Calculated properties

DFT-PBEsol predicts that NbW2Mo9 (Immm) (+1.5% biaxial strain in the (010) plane) has a density of states within about 0.4 eV of the Fermi level of 0.589 states/eV per atom and a mean in-plane stress, positive in tension of 6.599 GPa.

OFR2 gives niobium monotelluride (#187) a density of states within about 0.4 eV of the Fermi level of 0.675 states/eV per atom.